First-principles data

formula, symmetry, theory, remark, energy of formation [eV/atom]
HfSeH2, R3m, RPA@r2SCAN, -, -0.81
lead niobium oxide (PbNb2O6), Pmma, GAM, -, -2.02
intermetallic WFeCo6, P4/mmm, MACE-MPA-0 (machine-learned potential), not the ground state, 0.02
tungsten titanium sulfide (WTiS4), Cm, r2SCAN+rVV10, doubtful: it includes the strain energy of another functional's geometry, -1.12
intermetallic Fe3Zn, Fm-3m, vdW-DF-cx, -, 0.02
intermetallic Sc3PtCu2, P4/mmm, MACE-MPA-0 (machine-learned potential), -, -0.62
intermetallic BaCa2Sn4, Immm, DFT (r2SCAN), -, -0.68
Ag6CdIn, P4/mmm, hybrid DFT (HSE06), -, -0.07